compound, system, theory, remark, "adsorption energy of the intact molecule, negative when bound [eV]"
amorphous SiO2 surface bearing 4.1 OH groups per nm², "HfI4 adsorbed on a full inhibitor layer of (dimethylamino)trimethylsilane (bound by SiMe3(NMe2) + H* → SiC3H9* + C2H7N; 2.8 per nm²), less one molecule per cell,, 1.45 nm² cell", HSE06-D3(BJ)//r²SCAN+rVV10, not checked against measurements; one patch of a glass that a learned potential made; the slab has a lower form, -1.02
bare Mo(110) surface, "triethylaluminium adsorbed on a full inhibitor layer of (dimethylamino)trimethylsilane (bound by SiMe3(NMe2) → SiC5H14N* + ½ H2; 2.0 per nm²), less one molecule per cell,, 1.54 nm² cell", rev-vdW-DF2//r²SCAN+rVV10, not checked against measurements, -2.25
bare Ru(0001) surface, "MoCl5 adsorbed on a full inhibitor layer of (dimethylamino)trimethylsilane (bound by SiMe3(NMe2) → SiC5H14N* + ½ H2; 1.9 per nm²), less one molecule per cell,, 1.57 nm² cell", rev-vdW-DF2//r²SCAN+rVV10, not checked against measurements, -5.38
β-Si3N4(0001) with 6.0 OH/nm² and 6.0 NH/nm², "Mo(C6H6)2 adsorbed, 1.50 nm² cell", optB88-vdW//r²SCAN+rVV10, not checked against measurements; a structure isn't fully relaxed; the slab has a lower form, -0.80